Calculated properties

compound; system; functional; remark; result
gas-phase reaction B(NMe2)(OiPr)2 → B(OiPr)2 + NMe2; -; ωB97M-V//PBE0-D3(BJ); not checked against measurements; "bond dissociation enthalpy at 298 K 480.4 kJ mol⁻¹; ΔG (298 K, 1 bar) 418 kJ mol⁻¹; ΔG (500 K, 1 bar) 375 kJ mol⁻¹; ΔG (700 K, 1 bar) 333 kJ mol⁻¹"
the gas-phase reaction BMe2(OtBu) → BMe(OtBu) + Me; -; CCSD(T)//PBE0-D3(BJ); not checked against measurements; bond dissociation enthalpy at 298 K 413.1 kJ mol⁻¹
gas-phase reaction SnFCl3 → SnFCl2 + Cl; -; ωB97M-V//PBE0-D3(BJ); -; "bond dissociation enthalpy at 298 K 349.9 kJ mol⁻¹; ΔG (298 K, 1 bar) 306 kJ mol⁻¹; ΔG (500 K, 1 bar) 276 kJ mol⁻¹; ΔG (700 K, 1 bar) 246 kJ mol⁻¹"
gas-phase reaction TaCpCl4 → TaCl4 + Cp; -; CCSD(T)//PBE0-D3(BJ); not checked against measurements; bond dissociation enthalpy at 298 K 287.5 kJ mol⁻¹
gas-phase reaction AlCl2(OCH2CF3) → AlCl2 + OCH2CF3; -; CCSD(T)//PBE0-D3(BJ); not checked against measurements; bond dissociation enthalpy at 298 K 497.7 kJ mol⁻¹
gas-phase reaction Sn(NH2)2(NMe2)2 → Sn(NH2)(NMe2)2 + NH2; -; r²SCAN-D4//PBE0-D3(BJ); not checked against measurements; bond dissociation enthalpy at 298 K 252.1 kJ mol⁻¹
gas-phase reaction BMe2(CH2Ph) → BMe2 + CH2Ph; -; r²SCAN-D4//PBE0-D3(BJ); not checked against measurements; bond dissociation enthalpy at 298 K 342.4 kJ mol⁻¹
gas-phase reaction VOBr3 → VOBr2 + Br; -; r²SCAN-D4//PBE0-D3(BJ); -; bond dissociation enthalpy at 298 K 295.2 kJ mol⁻¹
gas-phase reaction WF3(OH)3 → WF2(OH)3 + F; -; CCSD(T)//PBE0-D3(BJ); -; bond dissociation enthalpy at 298 K 454.8 kJ mol⁻¹
gas-phase reaction MoCl5(NCMe) → MoCl5 + MeCN; NCMe: acetonitrile; ωB97M(2)//PBE0-D3(BJ); this method missed its lab check; bond dissociation enthalpy at 298 K 65.2 kJ mol⁻¹
gas-phase reaction CCl2 → CCl + Cl; -; ωB97M-V//PBE0-D3(BJ); -; "bond dissociation enthalpy at 298 K 328.2 kJ mol⁻¹; ΔG (298 K, 1 bar) 291 kJ mol⁻¹; ΔG (500 K, 1 bar) 266 kJ mol⁻¹; ΔG (700 K, 1 bar) 240 kJ mol⁻¹"
the gas-phase reaction AlCl2(NCO) → AlCl2 + NCO; -; r²SCAN-D4//PBE0-D3(BJ); not checked against measurements; bond dissociation enthalpy at 298 K 483.6 kJ mol⁻¹